We ran r2SCAN on In₃Sn₂ (Immm) and found that its average QTAIM charge of In is 0.07 e and its average QTAIM charge of Sn is -0.11 e.
We ran r2SCAN on MgPtTe (F-43m) and found that its Pt 5d contribution to N(EF) in states per eV per Pt atom is 0.068, its Te 5s contribution to N(EF) in states per eV per Te atom is 0.031 and its Te 5p contribution to N(EF) in states per eV per Te atom is 0.15.
When TmNiAl (P6̄2m) is calculated with r2SCAN, the 450 nm reflectance is 53 %, the 550 nm reflectance is 54 %, the 633 nm reflectance is 49 % and the 650 nm reflectance is 48 %.
When BiSb (Imm2) is calculated with HSE06, the calculated band gap with SOC is 0.00 eV.
We ran r2SCAN on ScCoAl₃ (Pnma) and found that its main component Vzz of the EFG tensor at Sc is 2.99 ×10²¹ V/m², its (Vxx − Vyy)/Vzz at the Sc site is 0.32, its absolute value of eQV_zz/h at the scandium nucleus is 15.9 MHz, its highest pure quadrupole resonance frequency of scandium is 3.37 MHz, its main component Vzz of the EFG tensor at Co is -2.99 ×10²¹ V/m² and its (Vxx − Vyy)/Vzz at the Co site is 0.98.
We ran HSE06 on Cs₂RbMgF₅ (Immm) and found that its calculated direct gap Eg^dir is 7.66 eV and its calculated band gap with SOC is 7.66 eV.
When Cs₄PoSe (P4/mmm) is calculated with r2SCAN+rVV10, the E(VB) − E(VB−1) is 0.00 eV.
We ran r2SCAN+rVV10 on C₁₈H₁₆N₂S₂ (P2₁/c) and found that its mean atoms-in-molecules (AIM) basin volume for C is 10.2 Å3, its mean atoms-in-molecules (AIM) basin volume for H is 6.0 Å3, its mean atoms-in-molecules (AIM) basin volume for N is 16.3 Å3 and its mean atoms-in-molecules (AIM) basin volume for S is 25.1 Å3.
When ScHf₂Pd₄Si₄ (Immm) is calculated with r2SCAN, the nearest-neighbour bond length d(Pd–Si) is 2.40 angstrom, the nearest-neighbour bond length d(Hf–Si) is 2.82 angstrom and the nearest-neighbour bond length d(Sc–Si) is 2.84 angstrom.
When ordered DySI₀.₅Cl₀.₅ (Pmm2) is calculated with r2SCAN+rVV10, the hole DOS mass mdh is 1.5 m0, the effective valence band density of states (300 K) is 4.5e+19 cm^-3 and the E(VB) − E(VB−1) is 0.09 eV.
We ran r2SCAN on Ta₂NiPt (P4mm) and found that its 450 nm reflectance is 58 %, its 550 nm reflectance is 53 %, its 633 nm reflectance is 56 % and its 650 nm reflectance is 56 %.
We ran r2SCAN on Cs₂Rb₂P₂O₇ (C2/m) and found that its CBM effective mass is 0.45 m0.
When V2Co3Ga3 (Immm) is calculated with r2SCAN+SOC, the vanadium orbital moment m_orb for S ∥ a is -0.005 Bohr magnetons and the orbital moment μL of V for b-axis magnetisation is -0.001 Bohr magnetons.
We ran r2SCAN shifted to the HSE06 gap on AgCO₂N₃ (Pbcm) and found that its long-wavelength refractive index is 1.85, its optical permittivity ε_opt is 3.42, its refractive index at a wavelength of 589 nm is 1.90, its long-wavelength birefringence is 0.526, its optical anisotropy Δn (589 nm) is 0.572 and its Abbe value is 22.
When BaLaBiO4 (Imma) is calculated with r2SCAN+SOC, the VB spin splitting is 0.00 meV, the valence-band spin-splitting coefficient α is 0.00 eV Å, the conduction-band spin splitting is 0.00 meV and the spin-splitting coefficient αCB is 0.00 eV Å.
When potassium calcium chloride (KCaCl₃) (Cmcm) is calculated with r2SCAN+rVV10, the mh* along c is 2.6 m0, the hole effective mass along the b axis is 3.1 m0 and the hole effective mass along [100] is 3.9 m0.